{"formula": "ScPt2Sn", "sg": "Fm-3m", "xc": "DFT-PBEsol", "remark": "without LO-TO splitting", "top optical phonon [cm⁻¹]": 211}
{"formula": "hexagonal delafossite ScCuO2", "xc": "PET-OMAD-S (machine-learned potential)", "remark": "without LO-TO splitting", "top optical phonon [cm⁻¹]": 738}